Calculated properties

Crystal  System  Method  Result
an isolated pair of neutral Ar and Cd atoms  lowest electronic state found, positive if the Cd end is positive  scalar-relativistic r2SCAN  μ at 0.7 Å separation 1.18 D; μ at 0.8 Å separation 1.07 D; μ at 0.9 Å separation -0.06 D; μ at 1 Å separation -1.16 D; μ at 1.1 Å separation -2.14 D; μ at 1.2 Å separation -2.98 D
gaseous CuCp(OH2)  -  PBE0-D3(BJ)  molecular dipole 5.63 D; highest occupied molecular orbital (HOMO) energy -5.20 eV; calculated HOMO/LUMO gap, ΔE_H-L 3.87 eV; zero-point energy (ZPE) 281.8 kJ/mol; standard molar entropy at 298 K 381 J/(mol K); harmonic ν̃ of the most intense IR band 457 cm⁻¹
neutral Zn atom interacting with a neutral Pd atom in vacuum  for the lowest state found, signed by the polarity of the palladium end  scalar-relativistic r2SCAN  μ at 2.2 Å separation 0.32 D
gaseous Ir(allyl)(CO)3  -  PBE0-D3(BJ)  molecular dipole 2.29 D; highest occupied molecular orbital (HOMO) energy -6.65 eV; calculated HOMO/LUMO gap, ΔE_H-L 5.58 eV; zero-point energy (ZPE) 253.3 kJ/mol; standard molar entropy at 298 K 437 J/(mol K); harmonic ν̃ of the most intense IR band 2108 cm⁻¹
gaseous Al(C2H5)F2  -  PBE0-D3(BJ)  magnitude of the electric dipole moment, μ 2.40 D; highest occupied molecular orbital energy -8.52 eV; calculated energy gap between the HOMO and LUMO 7.64 eV; zero-point energy (ZPE) 183.4 kJ/mol; standard molar entropy at 298 K 346 J/(mol K)
an isolated pair of neutral F and Ni atoms  lowest electronic state found, positive if the Ni end is positive  scalar-relativistic r2SCAN  μ at 0.125 Å separation -0.51 D; μ at 0.15 Å separation 0.19 D; μ at 0.2 Å separation 0.61 D; μ at 0.25 Å separation 0.71 D; μ at 0.3 Å separation 0.81 D; μ at 0.35 Å separation 0.82 D
neutral Cl atom interacting with a neutral Sn atom in vacuum  for the lowest state found, signed by the polarity of the tin end  scalar-relativistic r2SCAN  μ at 0.25 Å separation 2.35 D; μ at 0.3 Å separation 3.27 D; μ at 0.35 Å separation -2.98 D; μ at 0.4 Å separation -3.59 D; μ at 0.45 Å separation -2.88 D; μ at 0.5 Å separation -2.42 D
gaseous Rh(CH2CHCH2)2(N(CH3)2)  -  ωB97X-D3(BJ)  μ_tot 1.62 D
neutral Kr atom interacting with a neutral Os atom in vacuum  for the lowest state found, signed by the polarity of the osmium end  scalar-relativistic r2SCAN  μ at 0.8 Å separation -1.34 D; μ at 0.9 Å separation -0.44 D; μ at 1 Å separation -0.91 D; μ at 1.1 Å separation -0.71 D; μ at 1.2 Å separation -0.29 D; μ at 1.3 Å separation -0.14 D
neutral N atom interacting with a neutral Nb atom in vacuum  for the lowest state found, signed by the polarity of the niobium end  scalar-relativistic r2SCAN  μ at 0.15 Å separation 2.59 D; μ at 0.2 Å separation 2.51 D; μ at 0.25 Å separation 0.23 D; μ at 0.3 Å separation 0.43 D; μ at 0.35 Å separation 0.73 D; μ at 0.4 Å separation 0.80 D
an isolated pair of neutral Al and P atoms  lowest electronic state found, positive if the P end is positive  scalar-relativistic r2SCAN  μ at 0.9 Å separation -0.79 D; μ at 1 Å separation -0.85 D; μ at 1.1 Å separation -1.04 D; μ at 1.2 Å separation -1.40 D; μ at 1.3 Å separation -1.87 D; μ at 1.4 Å separation -2.34 D
gaseous [BMe2Et]2  -  PBE0-D3(BJ)  molecular dipole 0.07 D; highest occupied molecular orbital (HOMO) energy -8.11 eV; calculated HOMO/LUMO gap, ΔE_H-L 7.85 eV; zero-point energy (ZPE) 746.5 kJ/mol; standard molar entropy at 298 K 558 J/(mol K); harmonic ν̃ of the most intense IR band 1326 cm⁻¹